Calculated properties

[DFT-LDA] Cu3CaGe4O12 [Im-3, no. 204] (remark: doubtful: it includes the strain energy of another functional's geometry): heat of formation = -1.81 eV atom⁻¹
[hybrid DFT (HSE06)] PtAg3 intermetallic [C2/m, no. 12]: electronic DOS in a window of about ±0.2 eV centered on the Fermi energy = 0.271 states/eV per atom, Fermi velocity averaged over the Fermi surface = 10.59 10⁵ m/s
[DFT (PBEsol)] Nb2Ti3C5 (niobium titanium carbide) [C2/m, no. 12], (1 0 0) slab, slab thickness = 8.9 Å: surface formation energy = 4.00 J/m²
[DFT (r2SCAN)] Pt4AuCu [P4/mmm]: unit-cell edge length a = 2.771 Å, lattice parameter c = 11.75 Å, density = 19.16 g/cm³, average nearest-neighbour interatomic distance = 2.704 Å, shortest nearest-neighbor distance = 2.638 Å
[DFT (r2SCAN)] La4MgCaSe5S [Pm, no. 6]: heat of formation = -2.10 eV atom⁻¹
[mBEEF] Tl2CSe2S [Cc, no. 9] (remark: doubtful: it includes the strain energy of another functional's geometry): heat of formation = -0.02 eV atom⁻¹
[PBEsol+DMFT] Fe2RuCo5Ni2 intermetallic [Cm, no. 8]: max. long-lived d moment (PM state) = 1.503 μB, max. d-shell μ_inst = 2.261 μB, quasiparticle mass enhancement factor m*/mb = 2.142
[DFT (r2SCAN)] Fe5Co2Ni5 intermetallic [C2/m, no. 12] (remark: doubtful: it includes the strain energy of another functional's geometry): heat of formation = -0.05 eV atom⁻¹
[DFT (PBEsol)] ordered Hf2.5Ti1.5Zn [Amm2, no. 38]: atomic volume = 18.4 Å³/atom
[DFT (PBEsol)] ordered AlAs0.875Sb0.125 [Cm, no. 8], neutral Al_As center (site 4 of 7), supercell size: 32 atoms (remark: doubtful: the moment doesn't fit the electron count, so bands are partly filled on this k-mesh): calculated maximum gap around the Fermi energy = 0.334 eV, calculated electronic gap between occupied and empty levels = 0.000 eV
[hybrid DFT (HSE06)] Bi2MnNiO6 (bismuth manganese nickel oxide) [P21/c, no. 14]: calculated maximum gap around the Fermi energy = 2.126 eV, calculated electronic gap between occupied and empty levels = 2.126 eV, maximum spin magnetic moment on a single atom = 2.817 μB
[DFT (PBEsol)] Pt7ZnSi2 (platinum zinc silicide) [I4/mmm, no. 139], (1 0 0) slab, slab thickness = 3.9 Å: surface formation energy = 1.97 J/m²
[hybrid DFT (HSE06)] SrPtWO6 (strontium platinum tungsten oxide) [P312, no. 149], (11-20) slab, slab thickness = 5.2 Å (remark: doubtful: a missing or small moment may come from starting with too little spin, or none): calculated minimum direct band gap = 1.556 eV
[MACE-MPA-0 (machine-learned potential)] AgCuAl6 [Fm-3m], Co substituting for Cu, 1 in 4: substitution energy E_sub = -0.50 eV
[hybrid DFT (HSE06)] CuZrF6 [C2/m] (remark: doubtful): atomic volume = 16.5 Å³/atom
[DFT (PBEsol)] PdAuAgCu intermetallic [P4mm, no. 99], (1 1 0) slab, slab thickness = 4.0 Å: surface formation energy = 1.47 J/m²
[DFT (r2SCAN)] V5Cr4 [I4/mmm]: electronic DOS in a window of about ±0.2 eV centered on the Fermi energy = 0.966 states/eV per atom
[SevenNet-0 (machine-learned potential)] BiSb3SeTe5 [Imm2, no. 44]: heat of formation = -0.07 eV atom⁻¹
[MACE-MPA-0+D3(BJ) (machine-learned potential)] ordered CaS0.8Se0.2 [C2/m, no. 12]: heat of formation = -2.29 eV atom⁻¹
[vdW-DF3-opt2] aluminum diboride (AlB2) [P6/mmm, no. 191], (11-20) slab, slab thickness = 6.0 Å: work function = 4.91 eV
[HISS] MgPt2Si2 (magnesium platinum silicide) [C2/m, no. 12], (1 0 0) slab, slab thickness = 9.9 Å (remark: doubtful: it includes the strain energy of another functional's geometry): surface formation energy = 1.46 J/m²
[hybrid DFT (HSE06)] β-lithium orthotantalate, Pd_Li center (site 1 of 3), site fraction 1/12: unit-cell edge length a = 8.476 Å, b = 9.011 Å, lattice parameter c = 9.203 Å, ⟨d⟩ from the doped site to its 4 NNs = 2.219 Å, change in cell volume per atom = 4.651 %
[BEEF-vdW] O3-type sodium titanium disulfide: electronic DOS in a window of about ±0.2 eV centered on the Fermi energy = 0.721 states/eV per atom, Fermi velocity averaged over the Fermi surface = 2.724 10⁵ m/s
[hybrid DFT (HSE06)] PbCoO6At [P312, no. 149], neutral F_i center, vs. pure elements, 27 atoms/cell (remark: doubtful: it includes the strain energy of another functional's geometry): E_f = 0.90 eV